Calculated properties

We ran DFT (r2SCAN) on monoclinic Sc2Pd3Cu4 (C2/m, #12) and found that its unscreened free-carrier plasma energy ħω_p is 4.17 eV, its lowest principal unscreened plasma frequency is 4.02 eV, its lowest plasmon energy is 10.45 eV, its opaque-surface solar absorptance α_sol is 45 %, its luminous transmittance T_lum for a 10 nm thin film is 26 % and its hyperbolic bandwidth is 0.00 eV.